Zr2Ni9Zn in P4/mmm; r²SCAN; width of the energy range where the principal components of Re ε differ in sign 0.00 eV; average imaginary part of the interband relative permittivity (800–2500 nm) 36
SrMg2In9 in P4/mmm; r²SCAN; width of the energy range where the principal components of Re ε differ in sign 0.00 eV; average imaginary part of the interband relative permittivity (800–2500 nm) 87
Y2PdIn in P4/mmm; r²SCAN; width of the energy range where the principal components of Re ε differ in sign 0.00 eV; average imaginary part of the interband relative permittivity (800–2500 nm) 19
Zr4C2SbTe in P-6m2; r²SCAN; width of the energy range where the principal components of Re ε differ in sign 0.00 eV; average imaginary part of the interband relative permittivity (800–2500 nm) 34
NiPt2Ag in R-3m; r²SCAN; width of the energy range where the principal components of Re ε differ in sign 0.00 eV; average imaginary part of the interband relative permittivity (800–2500 nm) 37
LaThNi2 in P21/m; r²SCAN; width of the energy range where the principal components of Re ε differ in sign 0.00 eV; average imaginary part of the interband relative permittivity (800–2500 nm) 40
BaFe3Ge2 in P63/mmc; r²SCAN; width of the energy range where the principal components of Re ε differ in sign 0.00 eV; average imaginary part of the interband relative permittivity (800–2500 nm) 31
ScPd14Cu in P4/mmm; r²SCAN; width of the energy range where the principal components of Re ε differ in sign 0.00 eV; average imaginary part of the interband relative permittivity (800–2500 nm) 54
Zr2SeS2 in C2/c; r²SCAN; width of the energy range where the principal components of Re ε differ in sign 0.32 eV; average imaginary part of the interband relative permittivity (800–2500 nm) 13
Ti6Si2B in P-62m; r²SCAN; width of the energy range where the principal components of Re ε differ in sign 0.00 eV; average imaginary part of the interband relative permittivity (800–2500 nm) 33
Y3Pd7Ga4 in C2/m; r²SCAN; width of the energy range where the principal components of Re ε differ in sign 0.00 eV; average imaginary part of the interband relative permittivity (800–2500 nm) 44
Ca2RhSn6 in Amm2; r²SCAN; width of the energy range where the principal components of Re ε differ in sign 0.00 eV; average imaginary part of the interband relative permittivity (800–2500 nm) 36
Pt7GaGe2 in I4/mmm; r²SCAN; width of the energy range where the principal components of Re ε differ in sign 0.00 eV; average imaginary part of the interband relative permittivity (800–2500 nm) 44
Ca2Pd2As in Immm; r²SCAN; width of the energy range where the principal components of Re ε differ in sign 1.15 eV; average imaginary part of the interband relative permittivity (800–2500 nm) 8.6
Ba2PdCu3Ge4 in P-4m2; r²SCAN; width of the energy range where the principal components of Re ε differ in sign 0.00 eV; average imaginary part of the interband relative permittivity (800–2500 nm) 31
LaAuZn in Pnma; r²SCAN; width of the energy range where the principal components of Re ε differ in sign 0.00 eV; average imaginary part of the interband relative permittivity (800–2500 nm) 53
YPtAl11 in C2/m; r²SCAN; width of the energy range where the principal components of Re ε differ in sign 0.00 eV; average imaginary part of the interband relative permittivity (800–2500 nm) 88
Y3Mg in Immm; r²SCAN; width of the energy range where the principal components of Re ε differ in sign 0.00 eV; average imaginary part of the interband relative permittivity (800–2500 nm) 28
MgPd4Ga3 in R3; r²SCAN; width of the energy range where the principal components of Re ε differ in sign 0.00 eV; average imaginary part of the interband relative permittivity (800–2500 nm) 31
YGaAl4 in Immm; r²SCAN; width of the energy range where the principal components of Re ε differ in sign 0.00 eV; average imaginary part of the interband relative permittivity (800–2500 nm) 62
HgSn2Bi2 in C2/m; r2SCAN+rVV10; width of the energy range where the principal components of Re ε differ in sign 0.00 eV; average imaginary part of the interband relative permittivity (800–2500 nm) 63
Dy2Au2In in P4/mbm; r²SCAN; width of the energy range where the principal components of Re ε differ in sign 0.00 eV; average imaginary part of the interband relative permittivity (800–2500 nm) 39
Bi3AuSe2 in P-3m1; r2SCAN+rVV10; width of the energy range where the principal components of Re ε differ in sign 0.00 eV; average imaginary part of the interband relative permittivity (800–2500 nm) 52
Zr2V3Co in R-3m; r²SCAN; width of the energy range where the principal components of Re ε differ in sign 0.00 eV; average imaginary part of the interband relative permittivity (800–2500 nm) 61
CaMgRh in Imma; r²SCAN; width of the energy range where the principal components of Re ε differ in sign 0.00 eV; average imaginary part of the interband relative permittivity (800–2500 nm) 26
Mn4FeRh5 in P4/mmm; r²SCAN; width of the energy range where the principal components of Re ε differ in sign 0.00 eV; average imaginary part of the interband relative permittivity (800–2500 nm) 25
Ba2Ag2Au in C2/m; r²SCAN; width of the energy range where the principal components of Re ε differ in sign 0.00 eV; average imaginary part of the interband relative permittivity (800–2500 nm) 27
LaIrAl5 in P4/mmm; r²SCAN; width of the energy range where the principal components of Re ε differ in sign 0.00 eV; average imaginary part of the interband relative permittivity (800–2500 nm) 26
LaAg4Ga8 in I4/mmm; r²SCAN; width of the energy range where the principal components of Re ε differ in sign 0.00 eV; average imaginary part of the interband relative permittivity (800–2500 nm) 69
Rh4PtB2 in Ima2; r²SCAN; width of the energy range where the principal components of Re ε differ in sign 0.00 eV; average imaginary part of the interband relative permittivity (800–2500 nm) 62
CaPt3P in P4/nmm; r²SCAN; width of the energy range where the principal components of Re ε differ in sign 0.00 eV; average imaginary part of the interband relative permittivity (800–2500 nm) 27
WPt3Zn2 in P4/mmm; r²SCAN; width of the energy range where the principal components of Re ε differ in sign 0.00 eV; average imaginary part of the interband relative permittivity (800–2500 nm) 34